Computed values

At the phonons alone in r²SCAN, at 300 K level, NiCuBe3Zn (R3m) shows a mean free path of electrons at 300 K in r2SCAN of 9.5 nm.

At the phonons alone in r²SCAN, at 300 K level, SrMg4Sb (Cmcm) shows a mean free path of electrons at 300 K in r2SCAN of 12.1 nm.

According to phonons alone in r²SCAN, at 300 K, LiPt2Cu2 (R-3m) has a mean free path of electrons at 300 K in r2SCAN of 22.8 nm.

According to phonons alone in r²SCAN, at 300 K, NiCuBe2 (Fm-3m) has a mean free path of electrons at 300 K in r2SCAN of 11.9 nm.